First-principles data

Rb$_{2}$Ag$_{2}$HfS$_{4}$ (C222, no. 21) by DFT-PBEsol => conduction-band effective mass 0.35 m_0
W$_{2}$Se$_{2}$STe (Cm, no. 8) by rVV10 => conduction-band effective mass 0.46 m_0
Be$_{4}$MgSe$_{4}$Te (Imm2, no. 44) by HISS => conduction-band effective mass 0.38 m_0
Sc$_{4}$Se$_{3}$SCl$_{4}$ (Fmm2, no. 42) by rVV10 (remark: doubtful) => conduction-band effective mass 1.77 m_0
Pb3HgSe2Te2 (R-3m) by HSE03 => conduction-band effective mass 0.17 m_0
KTl2AlF6 (Fm-3m) by DFT-r2SCAN => conduction-band effective mass 0.51 m_0
CsTlZrF$_{6}$ (P312, no. 149) by DFT-PBEsol => conduction-band effective mass 1.37 m_0
Mg$_{2}$BeZn$_{3}$Te$_{6}$ (P3m1, no. 156) by TASK => conduction-band effective mass 0.20 m_0
Ag3Al2GaSe6 (P31m) by rev-vdW-DF2 => conduction-band effective mass 0.06 m_0
Bi2P2Te4I3Br (Cm) by rVV10 (remark: doubtful) => conduction-band effective mass 0.29 m_0
Li$_{4}$Sr$_{3}$Sn$_{2}$N$_{6}$ (C2/m, no. 12) by LAK => conduction-band effective mass 0.29 m_0
Fr$_{2}$MoAgCl$_{6}$ (Fm-3m, no. 225) by DFT-PBEsol => conduction-band effective mass 0.42 m_0
RbIn$_{2}$BiI$_{6}$ (R3, no. 146) by HISS (remark: doubtful) => conduction-band effective mass 1.36 m_0
Cs$_{2}$ScAlTe$_{4}$ (C2, no. 5) by DFT (LDA) (remark: doubtful) => conduction-band effective mass 1.37 m_0
half-Heusler TiIrAs (F-43m) by OFR2 => conduction-band effective mass 0.23 m_0
La$_{2}$TaVO$_{8}$ (I-4m2, no. 119) by SCAN => conduction-band effective mass 1.71 m_0
KIBr$_{2}$ (P6$_{3}$/mmc, no. 194) by DFT-HSE06 => conduction-band effective mass 0.67 m_0
Pb$_{2}$Nb$_{2}$O$_{7}$ (Cmc2$_{1}$, no. 36) by DFT-PBEsol => conduction-band effective mass 1.16 m_0
Cs2LiSb (F-43m) by DFT-r2SCAN => conduction-band effective mass 0.19 m_0
CaCd$_{2}$ZnTe$_{4}$ (R3m, no. 160) by DFT-PBEsol => conduction-band effective mass 0.09 m_0
Pb4O2SBr2 (C2/m) by DFT-r2SCAN => conduction-band effective mass 0.29 m_0
CdMgSSe (Pm, no. 6) by DFT-r2SCAN => conduction-band effective mass 0.21 m_0
SrSnP$_{2}$O$_{8}$ (C2/m, no. 12) by LDA+U => conduction-band effective mass 0.67 m_0
Na3BiS4 (I-43m) by MGGAC => conduction-band effective mass 0.83 m_0
NaIBr$_{6}$ (R-3, no. 148) by r²SCAN-L (remark: doubtful) => conduction-band effective mass 3.25 m_0
Cu$_{2}$Ga$_{2}$Te$_{3}$S (C2, no. 5) by DFT-r2SCAN => conduction-band effective mass 0.10 m_0
InAsO4 (I41/amd) by DFT (LDA) => conduction-band effective mass 0.23 m_0
CsLuGaF$_{7}$ (Amm2, no. 38) by DFT-PBEsol => conduction-band effective mass 0.60 m_0
tetragonal TiAg2BeSe4 (I-42m) by DFT-r2SCAN => conduction-band effective mass 2.33 m_0
NiO$_{2}$F$_{2}$ (P-1, no. 2) by TASK => conduction-band effective mass 3.37 m_0
In$_{3}$Ga$_{2}$Al$_{2}$N$_{7}$ (I-4m2, no. 119) by DFT-PBEsol => conduction-band effective mass 0.12 m_0
KLiTe (P4/nmm) by DFT-PBEsol => conduction-band effective mass 0.24 m_0